DFT results

AuAgNa₂Te₂ [P6̄m2, no. 187] was studied in MS0, where its formation energy per atom equals -0.60 eV atom⁻¹.

SnCdCu₂Te₄ [Pmm2, no. 25] was studied in PBEsol, where its formation energy per atom equals -0.15 eV atom⁻¹.

Within LAK, Pd₃ZrSi₅ [Imm2, no. 44] (remark: doubtful: it includes the strain energy of another functional's geometry) is found to have a formation energy per atom of -0.07 eV atom⁻¹.

Within HSE06, IrCoCu2Al6 [P-3m1] (P-3m1 order with 0% unlike pairs) (remark: doubtful: it includes the strain energy of another functional's geometry) is found to have a formation energy per atom of -0.50 eV atom⁻¹.

Ba₄P₂S [Fd3̄m, no. 227] was studied in PBEsol+D3(BJ), where its formation energy per atom equals -1.36 eV atom⁻¹.

Mo₄Zr₄SiGe₃ [Pm, no. 6] was studied in AM05 (remark: doubtful: it includes the strain energy of another functional's geometry), where its formation energy per atom equals -0.68 eV atom⁻¹.

Within r²SCAN, LaAg3Al2 [P6/mmm] is found to have a formation energy per atom of -0.28 eV atom⁻¹.

Within SCAN, WTiB₂ [Amm2, no. 38] (remark: doubtful: it includes the strain energy of another functional's geometry) is found to have a formation energy per atom of -0.77 eV atom⁻¹.

RuAl2Mo2C5 [R3m] was studied in SevenNet-0 (machine-learned potential), where its formation energy per atom equals 0.27 eV atom⁻¹.

Within MACE-MPA-0 (machine-learned potential), Lu₂CN₂O₂ [P3̄m1, no. 164] is found to have a formation energy per atom of -2.39 eV atom⁻¹.

Within PBEsol, Ga₂NiCu₃Au₂ [Amm2, no. 38] is found to have a formation energy per atom of -0.11 eV atom⁻¹.

Within MS-B86bl, NbTl₂Br₆ [C2/m, no. 12] (remark: doubtful: it includes the strain energy of another functional's geometry) is found to have a formation energy per atom of -0.80 eV atom⁻¹.

MgAg2SnS4 [I-42m] was studied in r²SCAN, where its formation energy per atom equals -0.66 eV atom⁻¹.

Within LDA, ordered Hg₀.₆Zn₀.₄Te [Cm, no. 8] (remark: doubtful: it includes the strain energy of another functional's geometry) is found to have a formation energy per atom of -0.23 eV atom⁻¹.

Within r2SCAN+rVV10, CuCdZn2O4 [P3m1] (remark: doubtful: it includes the strain energy of another functional's geometry) is found to have a formation energy per atom of -1.23 eV atom⁻¹.

WPtNi2Al4 [R3m] was studied in HSE06, where its formation energy per atom equals -0.50 eV atom⁻¹.

Within r²SCAN, CdNiCe [P6̄2m, no. 189] is found to have a formation energy per atom of -0.26 eV atom⁻¹.

AlTa₈P₃ [P422, no. 89] was studied in SevenNet-l3i5 (machine-learned potential), where its formation energy per atom equals -0.59 eV atom⁻¹.

MgAg3 [Pmmn] was studied in LAK (remark: doubtful: it includes the strain energy of another functional's geometry), where its formation energy per atom equals 0.00 eV atom⁻¹.

Li₂Ba₂SbBi [P6̄m2, no. 187] was studied in PBEsol, where its formation energy per atom equals -0.92 eV atom⁻¹.

Within rev-vdW-DF2, FeSCl₇ [P1, no. 1] is found to have a formation energy per atom of -0.60 eV atom⁻¹.

Within r²SCAN, Al₄CuPtCa₂ [Amm2, no. 38] is found to have a formation energy per atom of -0.65 eV atom⁻¹.

BiMgTlI₆ [P312, no. 149] was studied in optB88-vdW, where its formation energy per atom equals -1.23 eV atom⁻¹.

Ga₃W₂Ti [Cmmm, no. 65] was studied in MACE-MPA-0 (machine-learned potential), where its formation energy per atom equals 0.01 eV atom⁻¹.